Simulation summary

When MgIrAs₂ (R3m, #160) is calculated with rev-vdW-DF2, the volume per atom is 24 Å^3/atom.
When ordered W₀.₅Mo₀.₅Al₅ (P312, #149) (+1% biaxial strain in the (0001) plane) is calculated with PET-OMAD-S (machine-learned potential), the volume per atom is 15 Å^3/atom.